DFT results

- tetragonal Pt2 Si2 Y1 (space group I4/mmm, no. 139), r2SCAN structure: r2SCAN + SOC ⟨vF⟩ 5.92 ×10⁵ m/s
- orthorhombic Au4 K1 Sn6 (space group Fddd, no. 70), r2SCAN structure, axes a < b < c: r2SCAN ⟨vF⟩ 7.06 ×10⁵ m/s